Computed values

Calculations on a Sn atom (in Cl2Sn; bonded to 2 Cl, and to 2 Si and 2 Ti of the surface) of reacted SnCl4 (split into Cl2Sn (on Si and Ti) and 2 × Cl (on Ti)) on bare C54-phase TiSi₂(001) (adsorption density 0.64 nm⁻²) with r2SCAN+rVV10 (remark: the thin slab distorts; the surface is metastable, as it has a lower form; other products may be lower) yield a length of the Sn–Cl bond of 2.81 Å, a Sn–Si bond length to the surface of 2.72 Å, a Sn–Ti bond length to the surface of 3.39 Å and a height above the topmost non-hydrogen atom of the adsorbate-free surface of 2.3 Å.